Computed values

Calculations on La2Mg3Cu9 (C222) with r²SCAN yield a mean Bader charge (La) of 1.40 e, a mean Bader charge (Mg) of 1.50 e and a mean Bader charge (Cu) of -0.81 e. Calculations on Ga9As8N (P1) with r²SCAN yield an electrons per atom (filled shells, As 4p) of 3.6, a band centre from the valence band top (filled shells, As 4p) of -3.08 eV, an electrons per atom (filled shells, N 2p) of 4.1 and a band centre from the valence band top (filled shells, N 2p) of -4.34 eV. Calculations on Ca2Zr7O16 (R-3) with r²SCAN yield a r2SCAN gap without the coupling of 4.43 eV. Calculations on MgIr3B (R-3m) with r²SCAN yield an interband ε2 (0.5 eV) of 33, an interband ε2 (0.75 eV) of 44, an interband ε2 (1 eV) of 47, an interband ε2 (1.25 eV) of 48, an interband ε2 (1.5 eV) of 34 and an interband ε2 (2 eV) of 18. Calculations on K3Ag3Sb2 (R-3m) with r2SCAN+SOC yield a valence spin splitting of 0.00 meV, a valence spin splitting coefficient α of 0.00 eV Å, a conduction spin splitting of 0.00 meV and a conduction spin splitting coefficient α of 0.00 eV Å. With r2SCAN+rVV10, we obtain for CuInHfTe3 (P2_1/m) an electrons per atom (filled shells, Cu 3d) of 9.8, a band centre from the valence band top (filled shells, Cu 3d) of -3.00 eV, an electrons per atom (filled shells, In 5s) of 1.9, a band centre from the valence band top (filled shells, In 5s) of -3.96 eV, an electrons per atom (filled shells, In 5p) of 1.1 and an electrons per atom (filled shells, Hf 5d) of 2.9. Calculations on Zr2Ti3Al (P-62c) with r²SCAN yield an absorption of a small sphere in water (400 to 700 nm) of 12 μm²/μm³ and an absorption of a small sphere in water (700 to 1350 nm) of 4.1 μm²/μm³. With r²SCAN, we obtain for Mg4ZnIn5 (P-1) an elastic constant (C45) of -1.0 GPa, an elastic constant (C46) of -1.9 GPa and an elastic constant (C56) of -3.2 GPa. With HSE06, we obtain for TlNi(SO4)2 (C2/m) a sizes of the largest moments within atomic spheres (Ni) of 1.34 μB. With r²SCAN, we obtain for V6IrAs (Pm-3) an absorption of a small sphere in water (400 to 700 nm) of 9.5 μm²/μm³ and an absorption of a small sphere in water (700 to 1350 nm) of 2.4 μm²/μm³. Calculations on NaTl2GaI4 (P2/m) with r2SCAN+rVV10 yield a mean Bader charge (Na) of 0.87 e, a mean Bader charge (Tl) of 0.58 e, a mean Bader charge (Ga) of 0.56 e and a mean Bader charge (I) of -0.65 e. With r²SCAN, we obtain for Ca2Ni4Ge3Si (P-4m2) an elastic constant (C11) of 180 GPa, an elastic constant (C12) of 45.5 GPa, an elastic constant (C13) of 94.5 GPa, an elastic constant (C33) of 159 GPa, an elastic constant (C44) of 59.5 GPa and an elastic constant (C66) of 33.5 GPa.